Computed values

Crystal & Symmetry & Method & Calculated energy band gap [eV] \\
\hline
trigonal WHfTiS6 & P312 & PBEsol+SOC & 0.00 \\